First-principles data

1. Rh(211) (stepped surface) with W on one top-plane Rh site: RPBE on rescaled rev-vdW-DF2 geometries (remark: the same calculation in rev-vdW-DF2 missed its lab check on pure metals) formation energy of substitutional W on the Rh site (referenced to the elemental solids) 0.06 eV, seg. energy (ref. like site at depth 4.5 Å, negative favors this site) 0.94 eV
2. one gallium atom incorporated on the silicon sublattice in the outermost plane of the silicon-terminated (101̄2) face of TaSi₂: BEEF-vdW on rescaled rev-vdW-DF2 geometries (remark: the same calculation in rev-vdW-DF2 missed its lab check on pure metals) substitutional incorporation energy (Ga source: gaseous GaH₃ minus 3/2 H₂, Si sink: crystalline Si) -1.09 eV, seg. energy (ref. like site at depth 4.2 Å, negative favors this site) -0.34 eV
3. substitutional N on one Al site 2.3 Å below the Al-terminated θ-CuAl₂(001) surface, N relaxes off the site: rev-vdW-DF2 (remark: this method missed its lab check on pure metals; metastable, as a structure with a displaced host atom lies lower) substitutional incorporation energy (N source: gaseous NH₃ minus 3/2 H₂, Al sink: crystalline Al) 0.85 eV
4. single Ru dopant replacing a host atom 4.5 Å under the Pd(111) surface: r²SCAN+rVV10 on rescaled rev-vdW-DF2 geometries (remark: the same calculation in rev-vdW-DF2 missed its lab check on pure metals) formation energy of substitutional Ru on the Pd site (referenced to the elemental solids) 0.56 eV
5. one silicon atom incorporated on the aluminum sublattice in the outermost plane of the aluminum-terminated (110) face of Al₃Ti: BEEF-vdW on rescaled rev-vdW-DF2 geometries (remark: the same calculation in rev-vdW-DF2 missed its lab check on pure metals) formation energy of substitutional Si on the Al site (referenced to the elemental solids) -0.28 eV, seg. energy (ref. like site at depth 5.4 Å, negative favors this site) -0.14 eV
6. Cl in place of one Ir atom 1.8 Å below the Ir(100) surface: r²SCAN+rVV10 on rescaled rev-vdW-DF2 geometries (remark: the same calculation in rev-vdW-DF2 missed its lab check on pure metals; the real surface reconstructs, unlike this one; metastable, as the impurity lies over 1 eV lower away from the site) E_f(Cl_Ir) vs. HCl(g) − 0.5 H₂(g) and solid Ir 5.40 eV, seg. energy (ref. like site at depth 3.8 Å, negative favors this site) 0.17 eV
7. one W atom filling a single Ni vacancy 4.2 Å beneath the Al/Ni-terminated (110) facet of NiAl: RPBE on rescaled rev-vdW-DF2 geometries (remark: the same calculation in rev-vdW-DF2 missed its lab check on pure metals) ΔE for host + W(s) → host with W replacing one Ni + Ni(s, ferromagnetic) 2.33 eV
8. Ge_Mo in MoSi₂(110) (tetragonal, Mo/Si termination, site depth 2.3 Å): rev-vdW-DF2 (remark: this method missed its lab check on pure metals; metastable, as a structure with a displaced host atom lies lower) formation energy of substitutional Ge on the Mo site (referenced to the elemental solids) 3.82 eV, seg. energy (ref. like site at depth 4.6 Å, negative favors this site) -0.98 eV